Computed values

PET-MAD-S 1.6 (machine-learned potential) gives NaLiSnF6 (space group P312) a bulk modulus of 55 GPa.

PET-OMat-S (machine-learned potential) predicts that Mn3Fe2RuNi3Ga3 (space group Imm2) has a heat of formation of -0.20 eV/atom.

GGA-PBEsol predicts that TaW2Mo (space group F-43m) (remark: without LO-TO splitting) has a highest-frequency Γ mode without LO–TO splitting of 232 cm⁻¹.

r2SCAN meta-GGA predicts that Li2PbGeS3Se (space group Cm) (+2% equibiaxial strain in (010), other strain components zero) has a one-third of the trace of the high-frequency dielectric tensor of 6.605 and a directionally averaged long-wavelength refractive index of 2.570.

rVV10 gives ZrS2Br2 (space group C2/m) (+2% biaxial strain in the (001) plane) (remark: without LO-TO splitting) a highest-frequency Γ mode without LO–TO splitting of 514 cm⁻¹.

HISS gives ordered In0.2Ga0.8As0.4Sb0.6 (space group Imm2) a computed E_g^dir of 0.843 eV and a direction-averaged hole mass m_h (harmonic mean) of 0.116 m₀.

r2SCAN+rVV10 gives ordered In0.25Al0.75P0.75As0.25 (space group P3m1) a computed E_g^dir of 2.033 eV.

MACE-MPA-0 (machine-learned potential) gives Sr2CoCu (space group R3m) an elastic stiffness constant C44 of 6.72 GPa, a ν_VRH of 0.275, a v_L (polycrystal) of 3.116 km s⁻¹, a v_t (polycrystal) of 1.735 km s⁻¹ and a θ_D from the mean sound velocity of 184.3 K.

TM gives B2PN (space group P-4m2) a direction-averaged hole mass m_h (harmonic mean) of 0.264 m₀.

PET-OMat-S (machine-learned potential) predicts that CdInBiTe (space group R3m) has a volume of 38.6 A^3/atom.

GGA-PBEsol predicts that ordered ZnSi0.5Ge0.5P0.5As1.5 (space group P1) has a heat of formation of -0.18 eV/atom.

SevenNet-l3i5 (machine-learned potential) predicts that GaSiIO6 (space group P312) has a heat of formation of -1.17 eV/atom.

DFT-LDA predicts that L10 VIr has a mean density of states in a window of roughly ±0.2 eV centred on E_F of 1.039 states/eV per atom and a mean Fermi velocity ⟨v_F⟩ of 4.717 10⁵ m/s.

HSE06 hybrid DFT predicts that VWIr2 (space group Cmmm) has a heat of formation of -0.46 eV/atom.

r2SCAN+D3(BJ) gives NaAg2InCl6 (space group R3) (-4.5% (0001) biaxial strain) a lowest optical-branch frequency at the BZ center (negative for an imaginary mode) of 44.16 cm⁻¹, a one-third of the trace of the high-frequency dielectric tensor of 3.477 and a directionally averaged long-wavelength refractive index of 1.865.

GGA-PBEsol predicts that Cu2IrHg (space group P4/mmm) (on the lattice of Cu2IrZn) has a mean density of states in a window of roughly ±0.2 eV centred on E_F of 0.486 states/eV per atom and a mean Fermi velocity ⟨v_F⟩ of 5.155 10⁵ m/s.

r2SCAN meta-GGA gives K2TlBiI4Br2 (space group P1) a computed E_g^dir of 2.421 eV.

r2SCAN meta-GGA predicts that AgTaO3 (space group C2/m) (+1.6% biaxial strain in the (010) plane) has a distance from O to its farthest first-shell neighbor of 2.269 angstrom and a strain component in the direction normal to (010) of -1.523 %.

PET-MAD-S 1.6 (machine-learned potential) predicts that ordered Rb3TeSe0.5S0.5 (space group P3) has a heat of formation of -1.19 eV/atom.

GGA-PBEsol predicts that ordered Cd0.75Mg0.25S0.5Te0.5 (space group R3m) (remark: doubtful: two programs disagree under PBEsol) has a c-axis lattice thermal conductivity at 300 K of 1.901 W/m·K.

GGA-PBEsol gives AlNiF6 (space group R-3) (on the lattice of CrNiF6) a lowest optical-branch frequency at the BZ center (negative for an imaginary mode) of 119.9 cm⁻¹.

GGA-PBEsol gives Sc5FeSe6 (space group P-31m) (remark: not the ground state) a v_t (polycrystal) of 2.892 km s⁻¹ and a θ_D from the mean sound velocity of 358.0 K.

GGA-PBEsol predicts that Te (space group Pm-3m) (at 1.5 GPa) (remark: doubtful) has an electron-phonon mass enhancement parameter λ of 0.902 and an average distance an electron travels between collisions at 300 K of 6.145 nm.

GGA-PBEsol predicts that HfGaSe (space group P4/nmm) has a volume of 18.3 A^3/atom.

HSE06 hybrid DFT gives B2 PdAl (space group Pm-3m) a mean density of states in a window of roughly ±0.4 eV centred on E_F of 0.235 states/eV per atom.

GGA-PBEsol predicts that Li2CdSn (space group F-43m) has a heat of formation of -0.36 eV/atom.

HISS gives Cu2ZnGeTe4 (space group I-4) (+1% biaxial strain in the (110) plane, other dimensions held) a computed band gap of 1.02 eV.

GGA-PBEsol gives ScLiSe2 (space group P-3m1) a lowest optical-branch frequency at the BZ center (negative for an imaginary mode) of 130.1 cm⁻¹, a one-third of the trace of the high-frequency dielectric tensor of 9.027, a κ_l,avg (300 K) of 4.492 W/m·K, a κ_L (⊥ c, 300 K) of 5.631 W/m·K, a c-axis lattice thermal conductivity at 300 K of 2.213 W/m·K and an orientation-averaged phonon thermal conductivity at 300 K for isotopically pure material of 4.587 W/m·K.

GGA-PBEsol gives ordered Mg0.25Cd0.5Hg0.25S (space group I-42m) (remark: without LO-TO splitting) a highest-frequency Γ mode without LO–TO splitting of 342 cm⁻¹.

PET-OMat-S (machine-learned potential) predicts that Cs2Mg3SiAs4 (space group C222) has a volume of 29.3 A^3/atom.

HSE06 hybrid DFT predicts that TaCuSi2 (space group P4/nmm) has a volume of 13.9 A^3/atom.

SCAN predicts that TiRhPtAl (space group I-4m2) (in the TiCoPtAl lattice) (remark: doubtful: the average over energy may be far from the value at the Fermi level itself, and can even change the other way) has a mean density of states in a window of roughly ±0.2 eV centred on E_F of 0.261 states/eV per atom.